Calculated properties

DFT-PBEsol gives AlIn3Te4 (Pm-3m) (remark: doubtful) a mean density of states in a window of roughly ±0.2 eV centred on EF of 0.371 states/eV per atom.

WC predicts that trigonal BaLaZn3In intermetallic (P3m1) has a mean density of states in a window of roughly ±0.2 eV centred on EF of 0.815 states/eV per atom.